tetragonal CaLa4Te5 (space group I4/mmm), (100) surface plane, thickness t = 9.0 Å by HISS → density of states within about 0.2 eV of the Fermi level 0.509 states/eV per atom
orthorhombic V3SiC (space group Pnma), (001) surface plane, thickness t = 11.1 Å by rev-vdW-DF2 → density of states within about 0.2 eV of the Fermi level 0.806 states/eV per atom
hexagonal La3Rh2NiSn3 (space group P-62m), (10-10) surface plane, thickness t = 12.9 Å by LDA → density of states within about 0.2 eV of the Fermi level 0.611 states/eV per atom
Zr2AsN, (110) film, about 8 Å thick ({100} on the underlying cubic axes), with P for the outermost As by PBEsol (remark: doubtful) → density of states within about 0.2 eV of the Fermi level 0.492 states/eV per atom
SrPt2In3 (space group Cmcm), (110) surface, 13.5 Å film by PBEsol → density of states within about 0.2 eV of the Fermi level 0.514 states/eV per atom
tetragonal Mg2PtSn (space group P4/mmm) by LDA (remark: doubtful) → density of states within about 0.2 eV of the Fermi level 0.308 states/eV per atom
rhombohedral PdNi3 (space group R-3m) by SOGGA → density of states within about 0.2 eV of the Fermi level 1.642 states/eV per atom, mean Fermi velocity 2.516 10⁵ m/s, spin polarisation near the Fermi level -76.40 %, largest spin moment on one atom 0.693 μB
monoclinic Sr6N2OF3 (space group C2/m), (010) surface plane, thickness t = 11.1 Å by AM05 (remark: doubtful: the average over energy may be far from the value at the Fermi level itself, and can even change the other way) → density of states within about 0.2 eV of the Fermi level 0.185 states/eV per atom